r²SCAN predicts that Sr$_2$LuPO$_6$ [#225] (input structure in space group C2/m) has a cell volume per atom of 12 Å^3/atom.